DFT results

1. orthorhombic K₂AuAgO₄ (Amm2), neutral missing O atom (site 1 of 2), calculated in a cell of 32 atoms: DFT-HSE06 average outward displacement of the defect's nearest neighbors -0.031 Å, largest atomic shift in the host crystal 0.172 Å
2. orthorhombic LaIr₂Al₃ (Cmcm), (110) slab, 6.2 Å slab: DFT-r2SCAN work function Φ 3.40 eV
3. orthorhombic Sc₂InN₃ (Pmmn), (010) slab, 9.1 Å slab: MACE-MPA-0+D3(BJ) (machine-learned potential) surface energy 1.55 J/m2
4. Ti4AlC3 (P63/mmc), Hf substituting for Ti (3-fold site), 12.5% Hf: DFT-r2SCAN unit-cell parameter a 3.103 Å, lattice constant c 23.73 Å, mean dopant-site bond length (CN = 3) 2.171 Å, relative change in volume per atom 2.618 %
5. HfZrGe2As2 (P4mm), neutral Hf vacancy, 24-atom cell: DFT-r2SCAN average outward displacement of the defect's nearest neighbors -0.003 Å, largest atomic shift in the host crystal 0.225 Å
6. CsCdAs (P4/nmm): DFT-HSE06 calculated band gap E_g 0.85 eV
7. monoclinic TiPt₂Zn₂ (C2/m), (001) slab, 8.8 Å slab: DFT-r2SCAN work function Φ 4.69 eV
8. Ca2Pd6Sn (P-3m1): DFT-HSE06 near-Fermi-level density of states (DOS, window half-width ≈ 0.2 eV) 0.290 states/eV per atom
9. orthorhombic KBa₂BiO₅ (Immm), (100) slab, 8.6 Å slab: HISS+SOC ionization potential (IP) 5.36 eV
10. cubic ZrAg₃S₄ (P-43m), neutral missing S atom, calculated in a cell of 32 atoms: DFT-r2SCAN near-Fermi-level density of states (DOS, window half-width ≈ 0.4 eV) 0.517 states/eV per atom
11. monoclinic ordered In₀.₆Ga₀.₄As (C2), (100) slab, 18.7 Å slab: DFT-HSE06 ionization potential (IP) 4.66 eV
12. HfCo3Al2 (P-3m1), Zn substituting for Co (next to 4 Al and 4 Hf), 1 in 18: DFT-PBEsol unit-cell parameter a 4.155 Å, lattice constant c 10.24 Å, mean dopant-site bond length (CN = 8) 2.612 Å, relative change in volume per atom 1.059 %
13. orthorhombic ScIr₂Ga₇ (Fmmm), Hg on the Ga site (4-fold site), 1 out of 21: DFT-PBEsol near-Fermi-level density of states (DOS, window half-width ≈ 0.4 eV) 0.432 states/eV per atom
14. tetragonal TbTi₂Ga₄ (I4/mmm), (101) slab, 12.6 Å slab: DFT-PBEsol magnetic moment 0.91 μ_B/atom
15. trigonal BaSr₂S₃ (P-3m1), neutral missing Sr atom, 24-atom supercell, referenced to the pure elements: SCAN+rVV10 (remark: doubtful: it includes the strain energy of another functional's geometry) defect formation energy 8.36 eV
16. monoclinic LaPtGe₂ (P2₁/m), neutral missing Pt atom, 32-atom supercell, referenced to the pure elements: SCAN+rVV10 (remark: doubtful: it includes the strain energy of another functional's geometry) defect formation energy 3.15 eV